1. Al$_{2}$BiNaO$_{6}$ in No. 146: DD-r²SCANH with spin-orbit coupling minimum direct energy gap less the fundamental gap with the dielectric-dependent hybrid DD-r²SCANH 0.24 eV
2. AlGaCs$_{2}$H$_{4}$ in No. 51: DD-r²SCANH with spin-orbit coupling minimum direct energy gap less the fundamental gap with the dielectric-dependent hybrid DD-r²SCANH 0.00 eV
3. AlLi$_{2}$NaF$_{6}$ in No. 146: DD-r²SCANH minimum direct energy gap less the fundamental gap with the dielectric-dependent hybrid DD-r²SCANH 0.02 eV
4. KAgNiF6 in F-43m: DD-r²SCANH with spin-orbit coupling minimum direct energy gap less the fundamental gap with the dielectric-dependent hybrid DD-r²SCANH 0.00 eV
5. RaBa2Cl6 in P-3m1: DD-r²SCANH with spin-orbit coupling minimum direct energy gap less the fundamental gap with the dielectric-dependent hybrid DD-r²SCANH 0.06 eV
6. SiO$_{4}$H$_{4}$ in No. 88: DD-r²SCANH minimum direct energy gap less the fundamental gap with the dielectric-dependent hybrid DD-r²SCANH 0.17 eV
7. Ba$_{2}$TlSbO$_{6}$ in No. 12: DD-r²SCANH with spin-orbit coupling minimum direct energy gap less the fundamental gap with the dielectric-dependent hybrid DD-r²SCANH 0.00 eV
8. PtMg$_{2}$O$_{4}$ in No. 65: DD-r²SCANH with spin-orbit coupling minimum direct energy gap less the fundamental gap with the dielectric-dependent hybrid DD-r²SCANH 0.00 eV